Simulation summary

| Formula | Space group | Case | Functional | Remark | Formation energy [eV] |
|---|---|---|---|---|---|
| CaP2O4H4 | C2/c | neutral H vacancy (site 1 of 2), 66-atom cell, from the pure elements | LDA | doubtful: it includes the strain energy of another functional's geometry | 1.74 |
| gold indium antimonide (Au5In6Sb4) | P1, no. 1 | neutral gold monovacancy (site 4 of 5), 30-atom cell, from the pure elements | HSE06 | doubtful: it includes the strain energy of another functional's geometry | 0.79 |
| Ta-Ag-Al compound Ta2AgAl3 | P6_3/mmc, no. 194 | neutral silver monovacancy, 36-atom cell, from the pure elements | r²SCAN-L | doubtful: it includes the strain energy of another functional's geometry | 0.43 |
| strontium aluminum tin germanide (Sr3Al2SnGe) | Imm2, no. 44 | neutral germanium-on-aluminum antisite defect (next to 1 Al and 2 Ge), 35-atom cell, from the pure elements | HSE06 | doubtful: it includes the strain energy of another functional's geometry | -0.09 |
| Mg-W-Pd compound MgWPd6 | P4/mmm, no. 123 | neutral magnesium-on-palladium antisite defect (next to 2 Mg, 8 Pd and 2 W), 32-atom cell, from the pure elements | AM05 | doubtful: it includes the strain energy of another functional's geometry | 0.42 |
| nickel indium phosphide (Ni5InP) | P4/mmm, no. 123 | neutral nickel monovacancy (12-fold site), 28-atom cell, from the pure elements | MACE-MPA-0 (machine-learned potential) | - | 0.44 |
| Ba3Nb4O12 | Im-3m | neutral H interstitial, 38-atom cell, from the pure elements | PBEsol | doubtful | 0.75 |
| calcium ruthenium iron phosphide (CaRuFeP2) | I-4m2, no. 119 | neutral ruthenium-on-phosphorus antisite defect, 25-atom cell, from the pure elements | BLYP | doubtful: it includes the strain energy of another functional's geometry | 3.01 |
| Cd4Al6O12S | I-43m | neutral Al-on-Cd antisite, 46-atom cell, from the pure elements | LDA | doubtful: it includes the strain energy of another functional's geometry | -1.68 |
| lanthanum yttrium thallium sulfide (LaYTl2S4) | P2/m, no. 10 | neutral thallium-on-lanthanum antisite defect, 32-atom cell, from the pure elements | PBEsol | - | 5.51 |
| copper aluminum sulfide (Cu3AlS4) | I-42m, no. 121 | neutral aluminum-on-copper antisite defect (site 1 of 2), 40-atom cell, from the pure elements | r²SCAN+D3(BJ)-ATM | - | -2.66 |
| Zr-Cu-Ga compound ZrCu6Ga6 | C2/m, no. 12 | neutral gallium monovacancy (site 3 of 3), 26-atom cell, from the pure elements | r²SCAN | - | 1.63 |